r²SCAN gives an O atom (bonded to 2 In and 1 Zn; 2.88 Å from the defect) at interstitial H (charge -1; as H on metal; nearest metals In at 1.8 Å, Zn at 2.1 Å, In at 2.8 Å, Ga at 3.1 Å and Zn at 3.3 Å) in InGaZnO4 (amorphous, quench rate = 270 K/ps) (remark: not checked against measurements; a learned potential made the glass; usually not the lowest form at this charge; includes a lasting rearrangement of the glass; without the cell's charged background, about 0.2 eV higher per unit of positive charge; with the core hole its sign may differ) an O 1s BE shift (initial state only) vs. mean O BE of the defect-free film of -0.91 eV and an initial-state O 1s core-level binding energy shift relative to the same atom in the defect-free structure of -0.11 eV. BEEF-vdW on rescaled rev-vdW-DF2 geometries predicts that a single P-for-Al substitution in the surface plane of NiAl(110) with mixed Al/Ni termination (remark: the same calculation in rev-vdW-DF2 missed its lab check on pure metals) has a substitutional impurity formation energy (μ_P set by gaseous PH3 minus 3/2 H2, μ_Al by bulk solid Al) of 0.03 eV and an energy of the impurity at this site relative to the same kind of site 4.2 Å deep (negative means more stable here) of -1.04 eV. optB88-vdW//rev-vdW-DF2 predicts that CH3CHCH2 adsorbed on the Rh(111) surface precovered with 4.0 × 10^14 CH3C/cm² (surface cell area 1.01 nm²) (remark: the same calculation in rev-vdW-DF2 missed its lab check on clean surfaces) has an Ead (negative = bound) of -1.10 eV and a change in adsorption energy relative to the clean surface (positive = weaker binding) of 0.16 eV. r²SCAN+rVV10//rev-vdW-DF2 gives the reaction AlI3* + ScI3* → AlI4* + ScI2* on the Al/Sc-terminated Al3Sc(111) surface (remark: the same calculation in rev-vdW-DF2 missed its lab check; the barrier may be too low, as DFT didn't follow the whole path; only an estimate, as no saddle converged; the top lies below the separated reactants or products) an activation barrier from reactants adsorbed at infinite separation of 0.99 eV.